Calculations on Zr3AlC (Pm-3m, No. 221) with r2SCAN meta-GGA yield a volume per atom of 18 Å^3/atom. With SCAN+rVV10, we obtain for Al3GaO4 (P1, No. 1) (-1.2% axial strain in the [001] direction) a volume per atom of 15 Å^3/atom. Calculations on RuAuF6 (R-3, No. 148) with HSE06 hybrid DFT (remark: not the ground state) yield a volume per atom of 17 Å^3/atom. With PET-OMAD-S (machine-learned potential), we obtain for SrAuGe3 (I4mm) a volume per atom of 21 Å^3/atom. With PET-MAD-S 1.6+D3(BJ) (machine-learned potential), we obtain for wurtzite-derived Zn2PN3 a volume per atom of 10 Å^3/atom. Calculations on HgGa4P4Te (R3m, No. 160) with DFT (PBEsol) yield a volume per atom of 22 Å^3/atom. With HSE06 hybrid DFT, we obtain for CaLa2VO6 (R-3, No. 148) a volume per atom of 13 Å^3/atom. Calculations on Ca3PbS4 (P4/mmm, No. 123) (at p = 6 GPa) with r2SCAN meta-GGA yield a volume per atom of 22 Å^3/atom.